Computed values

According to CHGNet 0.3.0 (machine-learned potential), TiAu5 [Cmmm] (at 5 GPa) (remark: without LO-TO splitting) has a maximum zone-center phonon frequency (no LO-TO splitting) of 173 cm-1. According to SevenNet-0 (machine-learned potential), CsClF [I4/mmm] (remark: without LO-TO splitting) has a maximum zone-center phonon frequency (no LO-TO splitting) of 370 cm-1. According to PBEsol, RbCdP [P4/nmm] (remark: without LO-TO splitting) has a maximum zone-center phonon frequency (no LO-TO splitting) of 248 cm-1. At the HSE06 level, K₂Na₂HfTe₄ [C222] (remark: without LO-TO splitting) shows a maximum zone-center phonon frequency (no LO-TO splitting) of 219 cm-1.